Computed values

Formula & System & Method & Remark & Result \\
\hline
Si-Ge bond breaking by H2O in the water-solvated Si(GeH3)(OH)2-GeH3 cluster model of SiGe & no further explicit waters, etchant at 1 mol/L, an alternative to the lowest path found, direct path with no adduct & r2SCAN-D4/SMD//B3LYP-D4 & this method missed its lab check; ωB97M-V's barriers for Ge and SiGe are far above those from measured etch rates & largest free energy barrier at 25 °C measured from the reactants or any preceding minimum 124.1 kJ/mol \\
the aqueous cleavage of the Si-O bond of Si(OH)2F-OSiH3 (a cluster model of SiO2) by HF & 1 further explicit water, etchant at 1 mol/L, associative path & ωB97M-V/C-PCM//B3LYP-D4 & this method missed its lab check & largest free energy barrier at 25 °C measured from the reactants or any preceding minimum 65.9 kJ/mol; log10(k_Eyring/s⁻¹) per bond at 25 °C with 1 mol/L etchant 1.2 \\
splitting of Si(CH3)(OH)2-NHSiH3 (model cluster for SiCN) at its Si–N bond by the HF2⁻ anion together with the NH4⁺ cation in aqueous medium & associative alternative to the most favorable pathway found, 1 M etchant as a preformed complex, 3 added explicit waters & PBE0-D3(BJ)/SMD//B3LYP-D4 & this method missed its lab check; ωB97M-V's Si-N barriers are far below those from measured etch rates & largest free energy barrier at 25 °C measured from the reactants or any preceding minimum 67.3 kJ/mol \\
H2O2-mediated oxidation of the Ge–Ge bond of Ge(GeH3)(SiH3)(OH)-GeH3 (a molecular model of SiGe) in water & 3 additional explicit water molecules, 1 M etchant, single-step oxidation & ωB97M-V/SMD//B3LYP-D4 & this method missed its lab check; a lower path may exist; ωB97M-V's barriers for Ge and SiGe are far above those from measured etch rates & largest free energy barrier at 25 °C measured from the reactants or any preceding minimum 149.2 kJ/mol; log10(k_Eyring/s⁻¹) per bond at 25 °C with 1 mol/L etchant -13.3; log10 of the dilute-limit bimolecular TST rate constant per bond in M⁻¹ s⁻¹ at 25 °C -13.3 \\
the aqueous cleavage of the Sn-O bond of Sn(OH)-OSnOH (a cluster model of SnO) by F⁻ & 3 further explicit waters, etchant at 1 mol/L, a path on which the metal first binds the new group & ωB97M-V/C-PCM//B3LYP-D4 & this method missed its lab check; the metal has fewer neighbors than in many solids, so may react far more easily than its film; the metal may hold too few waters; ωB97M-V's barriers on metals are below measured ones; forms with a further bridge, which can be much lower, were left out & largest free energy barrier at 25 °C measured from the reactants or any preceding minimum 21.8 kJ/mol; log10(k_Eyring/s⁻¹) per bond at 25 °C with 1 mol/L etchant 9.0 \\
aqueous oxidation of the Si-H bond of Si(CH3)3-H (a cluster model of hydrogen-rich SiC or SiCO) by H2O2 & 3 additional explicit water molecules, 1 M etchant, single-step oxidation & ωB97M-V/C-PCM//B3LYP-D4 & this method missed its lab check; B3LYP-D4 and ωB97M-V disagree, so the saddle may be misplaced; probably too high, as this functional overestimates saddles with a long O-O bond & largest free energy barrier at 25 °C measured from the reactants or any preceding minimum 169.1 kJ/mol; log10(k_Eyring/s⁻¹) per bond at 25 °C with 1 mol/L etchant -16.8 \\
wet-etch step in which aqueous OH⁻ breaks the Ge-O bond of the SiGe oxide model Ge(OH)3-OSiH3 & extra explicit waters: 6, etchant: 1 M, mechanism: associative, path: alternative to the lowest found & ωB97M-V/C-PCM//B3LYP-D4 & this method missed its lab check & largest free energy barrier at 25 °C measured from the reactants or any preceding minimum 34.9 kJ/mol \\
the aqueous oxidation of the Si-H bond of SiH(SiH3)2-H (a cluster model of silicon) by H2O2 & 4 further explicit waters, etchant at 1 mol/L, multistep oxidation & r2SCAN-D4/SMD//B3LYP-D4 & this method missed its lab check & largest free energy barrier at 25 °C measured from the reactants or any preceding minimum 100.9 kJ/mol; log10(k_Eyring/s⁻¹) per bond at 25 °C with 1 mol/L etchant -4.9 \\
the aqueous oxidation of the Si-Ge bond of SiH3-GeH3 (a cluster model of SiGe) by peracetic acid with HF & 3 further explicit waters, etchant at 1 mol/L, its parts already together, one-step oxidation & ωB97M-V/C-PCM//B3LYP-D4 & this method missed its lab check; ωB97M-V's barriers for Ge and SiGe are far above those from measured etch rates & largest free energy barrier at 25 °C measured from the reactants or any preceding minimum 124.6 kJ/mol; log₁₀(k_TST/s⁻¹) per bond (25 °C, [preassociated etchant] = 1 M) -9.0 \\
H3O⁺-assisted aqueous reaction of HF with the low-k SiOCH model cluster Si(CH3)F2-OSiH3 that breaks the Si–O bond & associative alternative to the most favorable pathway found, 1 M etchant as a preformed complex, 3 added explicit waters & ωB97M-V/C-PCM//B3LYP-D4 & this method missed its lab check & largest free energy barrier at 25 °C measured from the reactants or any preceding minimum 87.3 kJ/mol \\
breaking of the Ge-Se bond in a cluster model of GeSe, GeH2(OH)-SeGeH3, on reaction with HF in the aqueous phase & 1 M etchant, 3 more waters treated explicitly, associative channel & LC-ωPBE-D3(BJ)/SMD//B3LYP-D4 & this method missed its lab check & largest free energy barrier at 25 °C measured from the reactants or any preceding minimum 66.4 kJ/mol; log10(k_Eyring/s⁻¹) per bond at 25 °C with 1 mol/L etchant 1.2 \\
acid hydrolysis of the Si-O bond in the Si(CH2Cl)(CH3)2-OSiH3 cluster model of a silylated oxide or low-k film by H3O⁺ in aqueous solution & explicit solvation by 3 extra waters, 1 molar etchant, direct channel, not via an adduct & LC-ωPBE-D3(BJ)/SMD//B3LYP-D4 & this method missed its lab check; probably too high, as the hydronium must stay beside the bond & largest free energy barrier at 25 °C measured from the reactants or any preceding minimum 99.0 kJ/mol; log10(k_Eyring/s⁻¹) per bond at 25 °C with 1 mol/L etchant -4.5 \\
the aqueous cleavage of the Si-N bond of SiF3-N(SiH3)2 (a cluster model of silicon nitride) by F⁻ & no further explicit waters, etchant at 1 mol/L, associative path & DLPNO-CCSD(T)/CBS//B3LYP-D4 plus ωB97M-V/SMD solvation & this method missed its lab check; rough, as its top isn't a saddle; with so few waters the barrier may be far off; ωB97M-V's Si-N barriers are far below those from measured etch rates & largest free energy barrier at 25 °C measured from the reactants or any preceding minimum 156.0 kJ/mol; log10(k_Eyring/s⁻¹) per bond at 25 °C with 1 mol/L etchant -14.5 \\
scission of the germanium–oxygen bond in Ge(OH)F2-OSiH3 (a molecular model for the oxide of SiGe) by HF in water & extra explicit waters: 3, etchant: 1 M, mechanism: associative, path: alternative to the lowest found & r2SCAN-D4/SMD//B3LYP-D4 & this method missed its lab check & largest free energy barrier at 25 °C measured from the reactants or any preceding minimum 45.3 kJ/mol \\
aqueous SiH(OH)2-H + OH⁻ reaction (Si-H bond broken) & 1 M etchant, 3 more waters treated explicitly, associative channel & ωB97M-V/C-PCM//B3LYP-D4 & this method missed its lab check & largest free energy barrier at 25 °C measured from the reactants or any preceding minimum 44.2 kJ/mol; log10(k_Eyring/s⁻¹) per bond at 25 °C with 1 mol/L etchant 5.1 \\
breaking of the Sn-O bond in a cluster model of SnO2, Sn(OH)2F-OSn(OH)3, on reaction with H3PO4 in the aqueous phase & pathway with the entering group first bound to the metal, at 1 M etchant with 3 more explicit waters & ωB97M-V/C-PCM//B3LYP-D4 & this method missed its lab check; rough, as its top isn't a saddle; the metal has fewer neighbors than in many solids, so may react far more easily than its film; the metal may hold too few waters; ωB97M-V's barriers on metals are below measured ones; forms with a further bridge, which can be much lower, were left out & largest free energy barrier at 25 °C measured from the reactants or any preceding minimum 76.6 kJ/mol; log10(k_Eyring/s⁻¹) per bond at 25 °C with 1 mol/L etchant -0.6 \\
the aqueous cleavage of the Si-N bond of Si(NHSiH3)F2-NHSiH3 (a cluster model of silicon nitride) by H2F3⁻ & 3 further explicit waters, etchant at 1 mol/L, associative path & LC-ωPBE-D3(BJ)/SMD//B3LYP-D4 & this method missed its lab check; rough, as its top isn't a saddle; ωB97M-V's Si-N barriers are far below those from measured etch rates & largest free energy barrier at 25 °C measured from the reactants or any preceding minimum 59.8 kJ/mol; log10(k_Eyring/s⁻¹) per bond at 25 °C with 1 mol/L etchant 2.3 \\
cleavage of the Ge–Si bond by aqueous HF2⁻ in the GeH2(SiH3)-SiH3 cluster model of SiGe & no additional explicit waters, 1 M etchant, direct pathway without adduct formation & PBE0-D3(BJ)/SMD//B3LYP-D4 & this method missed its lab check; with so few waters the barrier may be far off; ωB97M-V's barriers for Ge and SiGe are far above those from measured etch rates & largest free energy barrier at 25 °C measured from the reactants or any preceding minimum 146.2 kJ/mol; log10(k_Eyring/s⁻¹) per bond at 25 °C with 1 mol/L etchant -12.8 \\
aqueous oxidation of the Si-P bond of SiH2(OH)-PH2 (a cluster model of phosphorus-doped silicon) by H2O2 with F⁻ & stepwise oxidation, alternative to the lowest path found, 3 added explicit waters, 1 M preassembled etchant & DLPNO-CCSD(T)/CBS//B3LYP-D4 plus ωB97M-V/SMD solvation & this method missed its lab check & largest free energy barrier at 25 °C measured from the reactants or any preceding minimum 66.7 kJ/mol \\
the aqueous cleavage of the Si-N bond of Si(NH2)3-NH2 (a cluster model of silicon nitride) by H3PO4 with H3O⁺ & 3 further explicit waters, etchant at 1 mol/L, its parts already together, an alternative to the lowest path found, associative path & r2SCAN-D4/SMD//B3LYP-D4 & this method missed its lab check; ωB97M-V's Si-N barriers are far below those from measured etch rates & largest free energy barrier at 25 °C measured from the reactants or any preceding minimum 75.2 kJ/mol \\
H3PO4-assisted hydrolysis of the Si–N bond in SiH(NH2)2-NHSiH3 (a cluster model of H-rich nitride or polysilazane) in aqueous solution & 1 M etchant, 3 more waters treated explicitly, associative channel & PBE0-D3(BJ)/SMD//B3LYP-D4 & this method missed its lab check; probably overstates the barrier, as another protonated group would leave first; another of the molecules may react from a side branch more easily; ωB97M-V's Si-N barriers are far below those from measured etch rates & largest free energy barrier at 25 °C measured from the reactants or any preceding minimum 48.3 kJ/mol; log10(k_Eyring/s⁻¹) per bond at 25 °C with 1 mol/L etchant 4.3 \\
aqueous Si-N bond scission in Si(OH)3-NHSi(NH2)3 (a cluster representing silicon nitride) by HF in the presence of H3O⁺ & 3 additional explicit water molecules, 1 M preassociated etchant, associative pathway & r2SCAN-D4/SMD//B3LYP-D4 & this method missed its lab check; ωB97M-V's Si-N barriers are far below those from measured etch rates & largest free energy barrier at 25 °C measured from the reactants or any preceding minimum 32.7 kJ/mol; log₁₀(k_TST/s⁻¹) per bond (25 °C, [preassociated etchant] = 1 M) 7.1 \\
H2O2 attack on the Ge–O bond of Ge(OH)F2–OSiH3, a cluster model of the oxide of SiGe, in aqueous solution, with the O–O bond of H2O2 retained & 1 M etchant, 3 more waters treated explicitly, associative channel & r2SCAN-D4/SMD//B3LYP-D4 & this method missed its lab check; another of the molecules may react from a side branch more easily & ΔG‡(25 °C, largest rise from reactants or any earlier minimum, incl. off-path) 29.6 kJ/mol; log10(k_Eyring/s⁻¹) per bond at 25 °C with 1 mol/L etchant 7.6 \\
aqueous cleavage of the Si-O bond of Si(C(CH3)3)(OH)2-OSiH3 (a cluster model of a low-k film or a silane's monolayer) by water & model with 3 extra explicit waters, reacting associatively in pure water & ωB97M-V/SMD//B3LYP-D4 & this method missed its lab check & largest free energy barrier at 25 °C measured from the reactants or any preceding minimum 119.3 kJ/mol; log₁₀(k_TST/s⁻¹) per bond (pure H₂O, 25 °C) -8.1 \\